First-principles data

formula & symmetry & system & theory & remark & result \\
\hline
4H-SiC & #186 & Au interstitial defect, overall spin moment 1 μB when the defect charge is 0, 0 μB when it is -1, metastable arrangement when it is 0 & r2SCAN + one-dimensional multiphonon theory with HSE06 coupling & one charge is never the lowest (negative U); from an extrapolated curve; other routes probably dominate; such values missed their lab check badly, and real capture can be far faster & direct multiphonon capture cross-section at 300 K (hole capture at charge -1) 9.3e-24 cm² \\
baddeleyite-type HfO$_{2}$ & - & H interstitial defect adjacent to a Sr-on-Hf substitution, M$_{tot}$ = 1 μ_B at q = -2, M$_{tot}$ = 0 μ_B at q = -3 & r2SCAN + one-dimensional multiphonon theory with HSE06 coupling & one charge is never the lowest (negative U); the pair isn't bound at some charges; one vibration describes it poorly; the host also self-traps holes; from an extrapolated curve; other routes probably dominate; near or past the s-wave limit, so it only shows fast capture; depends on where the coupling is taken; such values missed their lab check badly, and real capture can be far faster & direct multiphonon capture cross-section at 300 K (hole capture at charge -3) 1.3e-13 cm² \\
beta-Si3N4 & P63/m & Sb on N's site, on the N site with 3 Si neighbours at a mean 1.74 Å, net spin 1 μB at charge -1 and 0 μB at charge -2, in a metastable form at charge -2 & DD-r2SCAN + one-dimensional multiphonon theory with HSE06 coupling & it has rearranged away from the named sites; one charge is never the lowest (negative U); such values missed their lab check badly, and real capture can be far faster & direct multiphonon capture cross-section at 300 K (electron capture at charge -1) 1.1e-16 cm² \\
wurtzite GaN & P63mc & Li on Ga's site next to interstitial H, net spin 1 μB at charge 0 and 0 μB at charge -1 & HSE06 + one-dimensional multiphonon theory & from an extrapolated curve; near or past the s-wave limit, so it only shows fast capture; such values missed their lab check badly, and real capture can be far faster & direct multiphonon capture cross-section at 300 K (hole capture at charge -1) 1.2e-12 cm²; direct multiphonon capture cross-section at 150 K (hole capture at charge -1) 2.4e-12 cm²; direct multiphonon capture cross-section at 450 K (hole capture at charge -1) 7.4e-13 cm²; direct multiphonon capture coefficient at 300 K (hole capture at charge -1) 1.2e-05 cm³/s; activation energy of the capture cross-section near 300 K (hole capture at charge -1) -0.03 eV \\